DFT results

Compound  Symmetry  System  Method  Remark  Result  measured
Ta2W3Mo2  R-3m  -2% (0001) biaxial strain  HSE12s  -  average volume per atom 15.9 A^3/atom  -
monoclinic Cu2GeS3  -  -  HSE06  -  a-axis length 6.464 angstrom; lattice constant b 11.34 angstrom; lattice constant c 6.443 angstrom; ρ 4.388 g/cc; avg. NN distance r_NN 2.246 angstrom; lattice parameter β (conventional cell) 108.6 degrees  a = 5.3 Å (on the paper's own axes), density = 4.36 g/cm³
NiTa2Cl12  P-1  -2.4% strain applied along the [100] axis  r2SCAN+rVV10  -  theoretical bandgap 2.20 eV  -
Fe3CoMnNi  P4mm  -  PET-OMat-S (machine-learned potential)  -  bulk elastic modulus 180 GPa  -
ZnV2O4  I41/amd  at 4 GPa  PBEsol+DMFT  -  largest persistent d-electron local moment in the paramagnet 1.842 μ_B; max. d-shell μ_inst 2.120 μ_B  -
MgAl2Se4  P-42m  P222 order  BEEF-vdW  -  relative energy E_rel (reference: P-42m ordering) -0.001 meV per atom  -
Cs2SnBrCl3I2  Aem2  -  EV93  -  hole effective mass (harmonic mean over directions) 1.079 m_e  -
Al4B2N4AsP  Cm  -  PET-OMat-S (machine-learned potential)  -  min. optical phonon freq. at Γ (imag. as negative) 149.2 cm^-1  -
Sc4GeTe3  Pm-3m  Immm atomic arrangement with 50% mixed pairs  r2SCAN  -  ρ 5.403 g/cc; avg. NN distance r_NN 2.901 angstrom; a-axis length 5.801 angstrom  -
ordered Sn0.5Ge1.5C  P3m1  -  PET-OMat-S (machine-learned potential)  -  min. optical phonon freq. at Γ (imag. as negative) 76.17 cm^-1  -
IrPt4Ag3  P3m1  +1% (0001) biaxial strain  r2SCAN  -  density of states within about 0.2 eV of the Fermi energy 1.014 states/eV per atom; degree of spin polarisation around E_F -3.98 %  -
CuPN2  I-42d  -  LDA  -  average volume per atom 9.3 A^3/atom  -
ordered MoS0.5Se1.5  P3m1  (0001) plane strained biaxially by +3%, remaining dimensions unchanged  rev-vdW-DF2  -  min. optical phonon freq. at Γ (imag. as negative) 24.32 cm^-1  -
InGa2Al3As6  P3m1  -  rMGGAC  -  theoretical lowest direct band-gap energy E_dir 1.761 eV  -
HfTiMo2O10  P-1  -  r2SCAN  -  CBM effective mass 1.18 m_e  -
Ga2O3  Pnma  in the unit cell of Sc2O3  HSE06  -  avg. NN distance r_NN 1.868 angstrom; average distance from the Ga site to the atoms in its nearest-neighbour shell 2.331 angstrom  -
MgPb3Se2Te2  R3m  -  PET-MAD-S 1.6 (machine-learned potential)  -  E_form -0.73 eV per atom  -
NaBrF2  R-3m  at 10 GPa  LDA  -  theoretical bandgap 0.44 eV  -
Mg2ZnHgSSe3  Pm  -  PBEsol  -  average volume per atom 24.9 A^3/atom  -
Xe  Im-3m  +3.6% shear strain between [001] and [110]  LDA  -  strain energy E_s 1.264 meV per atom; σ_shear 0.224 GPa  -
ZrPd2Sb  P63/mmc  -  r2SCAN  -  theoretical bandgap 0.00 eV  -
PdNi2InSb  P3m1  -  PBEsol  -  density of states within about 0.2 eV of the Fermi energy 0.534 states/eV per atom; Voigt–Reuss–Hill shear modulus 50.77 GPa; VRH Young's modulus 136.0 GPa; C11 216.0 GPa; C12 139.0 GPa; C13 80.91 GPa  -
Pd4Ni5  I4/m  -  PBEsol  -  net magnetization 0.53 μB per atom  -
H4GeNI3  R3  -  OFR2  -  absorption edge at α = 10 μm⁻¹ 2.276 eV; optical reflectivity at a wavelength of 589 nm 23.52 %; RI at 589 nm 2.851; k at 589 nm 0.286; RI at 193 nm 1.930; k at 193 nm 1.189  -
W3ZrS7Te  P3m1  -  rev-vdW-DF2  -  density of states within about 0.4 eV of the Fermi energy 0.164 states/eV per atom  -
L12 Au3Cu  -  -  WC  -  E_form -0.02 eV per atom  Au3Cu (phase not stated): formation enthalpy = -16.1 kJ/mol, or -0.0417 eV/atom (298 K)
Cs2KRhCl6  Fm-3m  -  AM05  doubtful: it includes the strain energy of another functional's geometry  E_form -1.44 eV per atom  -
tetragonal CHN  -  at 3 GPa  PBE0  -  theoretical lowest direct band-gap energy E_dir 8.710 eV  -
Ir3Ni2Cu  P3m1  -  SCAN  doubtful: it includes the strain energy of another functional's geometry  E_form 0.10 eV per atom  -
Cs2SnBr4I2  I4/mmm  in the unit cell of Cs2SnCl4I2  PBEsol  -  C33 21.62 GPa; C44 7.42 GPa; Poisson's ratio (Hill) 0.392; longitudinal sound speed in the polycrystalline material 2.297 km s⁻¹; polycrystalline shear wave velocity 0.968 km s⁻¹; elastic Debye temperature θ_D 99.69 K  -
NaTaO3  Pnma  at 3 GPa  SG4  -  CBM effective mass 1.38 m_e  -
RbSeO2F  P21/m  +0.8% biaxial strain in the (001) plane  HSE06  -  theoretical lowest direct band-gap energy E_dir 5.234 eV; strain energy E_s 0.173 meV per atom; average in-plane stress (tensile positive) 0.304 GPa  -